How well do first-principles methods describe CaMgSi2O6 (C2/c)?

Lattice thermal conductivity at 300 K. Calculations give 6.02 W/(m K) with Boltzmann equation in PET-OMat, on a structure that the potential relaxed and DFT didn't, by the Boltzmann equation in a learned potential. In the lab it is 4.95 W/(m K) (thermal conductivity, diopside, 298 K).